Computed values

## heavily zirconium-doped β-Ga2O3 (C2/m) with dopants occupying 4.17% of the gallium sites (1.6×10²¹ atoms/cm³), neutral impurity under periodic boundary conditions, site surrounded by 6 O, site-symmetry group m (C_s), cell held at the undoped r2SCAN lattice, without spin-orbit coupling
r2SCAN results
remark: not checked against measurements
Fermi level above the conduction band edge (undoped host with as many electrons in jellium): 1.364 eV